{"compound": "orthorhombic La3Ni2Sn3", "space_group": "Cmcm, orthorhombic", "method": "r²SCAN", "interband ε2 (0.5 eV)": 39, "interband ε2 (0.75 eV)": 33, "interband ε2 (1 eV)": 25, "interband ε2 (1.25 eV)": 19, "interband ε2 (1.5 eV)": 19, "interband ε2 (2 eV)": 18}
{"compound": "tetragonal Hf2Pt3Zn", "space_group": "P4mm, tetragonal", "method": "r²SCAN", "interband ε2 (0.5 eV)": 36, "interband ε2 (0.75 eV)": 12, "interband ε2 (1 eV)": 9.3, "interband ε2 (1.25 eV)": 13, "interband ε2 (1.5 eV)": 10, "interband ε2 (2 eV)": 13}
{"compound": "Ba2Y3Se6", "space_group": "C2/m", "method": "r2SCAN+rVV10", "interband ε2 (0.5 eV)": 0.57, "interband ε2 (0.75 eV)": 0.15, "interband ε2 (1 eV)": 0.05, "interband ε2 (1.25 eV)": 0.06, "interband ε2 (1.5 eV)": 0.32, "interband ε2 (2 eV)": 0.34}
{"compound": "orthorhombic NbNiPd", "space_group": "Pmmn, orthorhombic", "method": "r²SCAN", "interband ε2 (3 eV)": 26, "interband ε2 (5 eV)": 10}
{"compound": "tetragonal CaLa2Cu3", "space_group": "P4/mmm, tetragonal", "method": "r²SCAN", "interband ε2 (0.5 eV)": 57, "interband ε2 (0.75 eV)": 41, "interband ε2 (1 eV)": 33, "interband ε2 (1.25 eV)": 18, "interband ε2 (1.5 eV)": 13, "interband ε2 (2 eV)": 11}
{"compound": "Ag4TeSe5", "space_group": "I4/m", "method": "r²SCAN", "interband ε2 (0.5 eV)": 75, "interband ε2 (0.75 eV)": 31, "interband ε2 (1 eV)": 17, "interband ε2 (1.25 eV)": 19, "interband ε2 (1.5 eV)": 11, "interband ε2 (2 eV)": 20}
{"compound": "Ti3Ir2Si3", "space_group": "Cmcm", "method": "r²SCAN", "interband ε2 (0.5 eV)": 43, "interband ε2 (0.75 eV)": 29, "interband ε2 (1 eV)": 21, "interband ε2 (1.25 eV)": 24, "interband ε2 (1.5 eV)": 26, "interband ε2 (2 eV)": 23}
{"compound": "Li2CaMg10", "space_group": "Fmmm", "method": "r²SCAN", "interband ε2 (0.5 eV)": 136, "interband ε2 (0.75 eV)": 62, "interband ε2 (1 eV)": 34, "interband ε2 (1.25 eV)": 28, "interband ε2 (1.5 eV)": 21, "interband ε2 (2 eV)": 12}
{"compound": "YNiSi", "space_group": "I41md", "method": "r²SCAN", "interband ε2 (0.5 eV)": 53, "interband ε2 (0.75 eV)": 38, "interband ε2 (1 eV)": 35, "interband ε2 (1.25 eV)": 26, "interband ε2 (1.5 eV)": 21, "interband ε2 (2 eV)": 13}
{"compound": "rhombohedral CaMg2Zn2Ga2", "space_group": "R-3m, rhombohedral", "method": "r²SCAN", "interband ε2 (0.5 eV)": 15, "interband ε2 (0.75 eV)": 10, "interband ε2 (1 eV)": 16, "interband ε2 (1.25 eV)": 24, "interband ε2 (1.5 eV)": 33, "interband ε2 (2 eV)": 26}
{"compound": "orthorhombic LaPtGa4", "space_group": "Cmcm, orthorhombic", "method": "r²SCAN", "interband ε2 (3 eV)": 13, "interband ε2 (5 eV)": 7.4}
{"compound": "monoclinic YScRh", "space_group": "P2_1/m, monoclinic", "method": "r²SCAN", "interband ε2 (3 eV)": 13, "interband ε2 (5 eV)": 6.9}
{"compound": "Ag2AuSn", "space_group": "I-4m2", "method": "r²SCAN", "interband ε2 (0.5 eV)": 73, "interband ε2 (0.75 eV)": 73, "interband ε2 (1 eV)": 54, "interband ε2 (1.25 eV)": 33, "interband ε2 (1.5 eV)": 25, "interband ε2 (2 eV)": 19}
{"compound": "monoclinic Ti2Pd8Zn", "space_group": "C2/m, monoclinic", "method": "r²SCAN", "interband ε2 (0.5 eV)": 85, "interband ε2 (0.75 eV)": 56, "interband ε2 (1 eV)": 42, "interband ε2 (1.25 eV)": 36, "interband ε2 (1.5 eV)": 32, "interband ε2 (2 eV)": 28}
{"compound": "tetragonal BaCuAg", "space_group": "I-4m2, tetragonal", "method": "r²SCAN", "interband ε2 (0.5 eV)": 42, "interband ε2 (0.75 eV)": 31, "interband ε2 (1 eV)": 26, "interband ε2 (1.25 eV)": 18, "interband ε2 (1.5 eV)": 23, "interband ε2 (2 eV)": 13}
{"compound": "MgCuIn2", "space_group": "Cmcm", "method": "r²SCAN", "interband ε2 (0.5 eV)": 35, "interband ε2 (0.75 eV)": 46, "interband ε2 (1 eV)": 53, "interband ε2 (1.25 eV)": 43, "interband ε2 (1.5 eV)": 47, "interband ε2 (2 eV)": 32}
{"compound": "YPdAl3", "space_group": "Pnma", "method": "r²SCAN", "interband ε2 (0.5 eV)": 65, "interband ε2 (0.75 eV)": 43, "interband ε2 (1 eV)": 28, "interband ε2 (1.25 eV)": 24, "interband ε2 (1.5 eV)": 21, "interband ε2 (2 eV)": 21}
{"compound": "hexagonal LaAuGa", "space_group": "P-6m2, hexagonal", "method": "r²SCAN", "interband ε2 (3 eV)": 8.8, "interband ε2 (5 eV)": 8.7}
{"compound": "cubic MgFeRh2", "space_group": "Fm-3m, cubic", "method": "r²SCAN", "interband ε2 (0.5 eV)": 10, "interband ε2 (0.75 eV)": 6.9, "interband ε2 (1 eV)": 12, "interband ε2 (1.25 eV)": 30, "interband ε2 (1.5 eV)": 33, "interband ε2 (2 eV)": 30}
{"compound": "hexagonal LaIn2", "space_group": "P6/mmm, hexagonal", "method": "r²SCAN", "interband ε2 (3 eV)": 13, "interband ε2 (5 eV)": 8.9}
{"compound": "In2Bi", "space_group": "Immm", "method": "r2SCAN+rVV10", "interband ε2 (0.5 eV)": 45, "interband ε2 (0.75 eV)": 27, "interband ε2 (1 eV)": 37, "interband ε2 (1.25 eV)": 44, "interband ε2 (1.5 eV)": 32, "interband ε2 (2 eV)": 18}
{"compound": "orthorhombic Ca5LaPt6", "space_group": "Cmmm, orthorhombic", "method": "r²SCAN", "interband ε2 (0.5 eV)": 24, "interband ε2 (0.75 eV)": 30, "interband ε2 (1 eV)": 49, "interband ε2 (1.25 eV)": 38, "interband ε2 (1.5 eV)": 31, "interband ε2 (2 eV)": 18}
{"compound": "orthorhombic Zr5Ge2As2", "space_group": "Cmce, orthorhombic", "method": "r²SCAN", "interband ε2 (3 eV)": 12, "interband ε2 (5 eV)": 11}
{"compound": "orthorhombic Zr7Ni10", "space_group": "Cmce, orthorhombic", "method": "r²SCAN", "interband ε2 (3 eV)": 15, "interband ε2 (5 eV)": 9.9}